DFT results

Task: estimate the SevenNet-0 (machine-learned potential) result for BaSr<sub>3</sub>Sn<sub>2</sub>O<sub>8</sub> in Amm2, #38 (remark: doubtful: the cell and its end members may not have kept one structure).
Answer: ΔH<sub>mix</sub> relative to Ba<sub>2</sub>SnO<sub>4</sub> (I4/mmm) and Sr<sub>2</sub>SnO<sub>4</sub> (I4/mmm) 10.20 meV atom⁻¹